Crystal & Case & Functional & Remark & Result \\
\hline
amorphous Si3N4 with 4.3 NH2 and 4.3 NH per nm² & Mo(CO)6 adsorbed on a full inhibitor layer of HCOOH (bound by HCOOH + NH2* → CHO2* + NH3; 4.3 per nm²), less one molecule per cell,, 1.16 nm² cell, gas at 10 Pa & transition-state theory on ωB97M-V//r²SCAN+rVV10 & not checked against measurements; one patch of a glass that a learned potential made; the slab has a lower form; with estimated vibrations & log10 of the equilibrium fractional coverage by the intact molecule at 250 °C, ignoring reactions -6.5 \\
gas-phase reaction Si(CH3)3(OC(CF3)(CHC(CF3)(O))) → Si(CH2)(CH3)(OC(CF3)(CHC(CF3)(O))) + CH4 & - & PBE0-D3(BJ) & not checked against measurements & ΔH_298K of reaction 118.5 kJ/mol; reaction entropy at 298 K and 1 bar 121 J/(mol K) \\
(111) surface of iridium with 25% of its fcc hollows occupied by oxygen in a 2×2 superstructure & N atom (bonded to 2 H, and to 2 Ir of the surface) of intact adsorbed NH2, coverage 0.98 per nm² & r²SCAN on r²SCAN+rVV10 geometries & - & Bader charge on N in the ground state -1.08 e; Q_Bader of N (final state, incl. core-hole charge) -1.17 e; increase in the adsorbate's Bader electron population with the core hole (an overestimate of the charge transfer) 0.69 \\
low-density non-crystalline InGaZnO4 (mass density 5.53 g/cm³) & O atom (bonded to 1 In, 1 Ga and 2 Zn; 3.08 Å from the defect) at an O vacancy holding two H (charge +2; as one H on metal and a hydroxyl; the missing O was bonded to 2 In, 1 Ga and 1 Zn; nearest metals Ga at 1.7 Å, Zn at 2.0 Å, In at 2.6 Å, In at 2.9 Å and Ga at 3.1 Å) & HSE06 on r²SCAN geometries & such values missed their lab check; a learned potential made the glass; the sign means little, as η is near 1 & ¹⁷O NMR quadrupolar coupling parameter C_Q 1.39 MHz \\
RuSi(110) (CsCl type, Ru/Si-terminated): cyclo[CH2CH2CH2CHCH]* → cyclo[CH2CH2CHCHCH]* + H* & - & harmonic transition-state theory on rev-vdW-DF2 & this method missed its lab check on barriers & base-10 logarithm of the forward reaction rate constant in s⁻¹ at 200 °C 3.9; base-10 logarithm of the forward reaction rate constant in s⁻¹ at 300 °C 5.5; base-10 logarithm of the forward reaction rate constant in s⁻¹ at 400 °C 6.7; log10(k_rev/s⁻¹) at 300 °C, per site at unit coverages 7.8; log10 of the reactive sticking probability at 300 °C -3.3 \\
α-cristobalite SiO2(101) with 4.9 single silanols per nm² & N atom (in a molecule with no bond to the surface; bonded to 2 C and Si; accepting an H bond from O) of intact adsorbed SiMe2(NMe2)2, coverage 0.61 per nm² & PBEsol ΔSCF on r²SCAN+rVV10 geometries & not checked against measurements & ΔBE(N 1s) relative to N bonded to 2 C and 1 Si in Me2Si(NMe2)2(g) 0.73 eV \\
atomic F adlayer on Al/Rh-terminated RhAl(110) & 1.01 nm² cell & rev-vdW-DF2 & - & work function at an adsorbate density of 7.9 nm⁻² 6.68 eV; average net Bader charge on each adsorbate at 7.9 nm^-2 -0.83 e \\
Al_Mo in MoSi2(112) (tetragonal, Si-terminated, site depth 5.0 Å) & - & rev-vdW-DF2 & this method missed its lab check on pure metals & ΔE_sub (Al from Al(s), Mo to Mo(s)) 2.80 eV \\